Computed values

With r2SCAN meta-GGA, we obtain for orthorhombic NbO6TaZn (P21212) (at 300 K) a median mean free path of heat carriers of 28 nm, a κ-weighted median phonon speed of 2.7 km/s and a median lifetime of heat-carrying phonons of 7.7 ps.